- W2V2S5Te3 [P3m1]: r²SCAN+rVV10 density of states within about 0.4 eV of the Fermi level 0.292 states/eV per atom, spin polarisation near the Fermi level 9.10 %, largest spin moment on one atom 1.220 μB